| Crystal | Case | Method | Remark | Result |
|---|---|---|---|---|
| atomic O adsorbed on Ru(0001) precovered with 13.8 O per nm² | 1.02 nm² cell | RPBE//rev-vdW-DF2 | the same calculation in rev-vdW-DF2 missed its lab check on clean surfaces | E_f (vs. H2O(g), H2(g)) 1.73 eV; E_ads − E_ads(clean surface), positive if weaker 1.91 eV |
| CHOH adsorbed on the Mo(110) surface | - | rev-vdW-DF2 | this method missed its lab check; some starts fell apart, so it may be short-lived | formation energy relative to CH4(g), H2O(g) and H2(g) 0.97 eV |